First-principles data

[r2SCAN meta-GGA] indium zinc oxide (amorphous, 5 In per 1 Zn), In atom (bonded to 6 O; 3.52 Å from the defect) at interstitial H (charge +1; as a hydroxyl; nearest metals In at 2.4 Å, Zn at 2.5 Å, In at 2.6 Å, Zn at 2.9 Å and In at 3.2 Å) (remark: such values missed their lab check, which had only other elements; a learned potential made the glass): ¹¹⁵In C_Q = 263 MHz, asymmetry ηQ of the quadrupole coupling tensor = 0.22
[r2SCAN-D4//ωB97X-D3(BJ)] gas-phase reaction Si(CH3)3(NHSi(CH3)3) + Si(OH)(NH2)3 → Si(CH3)3(OSi(NH2)3) + Si(CH3)3(NH2), second reactant: a molecular model of a silanol on nitride; surface modeled: silicon nitride (remark: not checked against measurements): ΔH_rxn at 298 K = -56.5 kJ/mol